Calculations on NiLaAs in P63/mmc, no. 194 with DFT-PBEsol yield a heat of formation of -1.10 eV atom⁻¹.
Calculations on Pb2FeMn3F12 in C2, no. 5 with DFT-HSE06 yield a V/N of 15.6 Å³ per atom.
Calculations on WNb2Si3C6 in P3m1, no. 156 with DFT-HSE06 yield an electronic density of states near the Fermi level (within about 0.4 eV) of 0.203 states/eV per atom.
Calculations on LiBC4N4 (lithium tetracyanoborate) in P-43m, no. 215 with SCAN+rVV10 (remark: doubtful) yield a mh* (harmonic average over directions) of 3.138 m0.